{"compound": "NaSr₂O₂I", "space_group": "R3̄m", "method": "r2SCAN", "hole mass (harmonic mean over directions) [m_e]": 0.636}
{"compound": "C₇H₇ClO₄", "space_group": "P1̄", "system": "biaxially strained by +3% in the (010) plane", "method": "rVV10", "remark": "doubtful", "hole mass (harmonic mean over directions) [m_e]": 5.026}
{"compound": "monoclinic iron(III) niobate", "space_group": "P2/c", "system": "biaxially strained by -1% in the (001) plane", "method": "r2SCAN", "hole mass (harmonic mean over directions) [m_e]": 1.523, "largest spin moment on one atom [μB]": 4.125, "energy relative to the unstrained cell [meV/atom]": 2.452, "mean in-plane stress, positive in tension [GPa]": -3.358}
{"compound": "SrO2", "space_group": "I4/mmm", "system": "at 3 GPa", "method": "LDA", "remark": "doubtful", "hole mass (harmonic mean over directions) [m_e]": 2.206}
{"compound": "V₂BiInO₈", "space_group": "I4̄", "method": "r2SCAN", "hole mass (harmonic mean over directions) [m_e]": 3.601}
{"compound": "GeI₃F", "space_group": "Pnma", "system": "4.5 GPa", "method": "rVV10", "hole mass (harmonic mean over directions) [m_e]": 0.630}
{"compound": "GaInSSe", "space_group": "P6₃mc", "method": "vdW-DF-cx", "hole mass (harmonic mean over directions) [m_e]": 0.285}
{"compound": "boron nitride (BN)", "space_group": "Fmm2", "method": "GFN1-xTB (tight binding)", "remark": "doubtful", "hole mass (harmonic mean over directions) [m_e]": 1.358}